formula; space group; system; method; result
Cd3Zn3SeSTe4; Pm; 1 + 1 superlattice; r²SCAN; "average nearest-neighbor distance around S (CN = 4) 2.547 Å; average nearest-neighbor distance around Se (CN = 4) 2.612 Å"
InCuSeS; I2_12_12_1; 1 + 1 superlattice; r²SCAN; average nearest-neighbor distance around S (CN = 4) 2.402 Å